tetragonal Y₂FeAu (P4/mmm) by r²SCAN => absorption cross section per unit volume of a small sphere in water from 400 to 700 nm 23 μm²/μm³, absorption cross section per unit volume of a small sphere in water from 700 to 1350 nm 6.4 μm²/μm³